Calculated properties

| crystal | system | method | remark | distance from Co to C (the 4 nearest C) [Å] | stretching force constant between Co and C (the 4 nearest C) [eV/Å²] |
|---|---|---|---|---|---|
| 4H-SiC | cobalt incorporated on the silicon sublattice, polytype: 4H, site: Si (hexagonal), charge: +1 e | DFT-PBEsol | from a small supercell, whose images affect the defect strongly | 1.87 | 9.0 |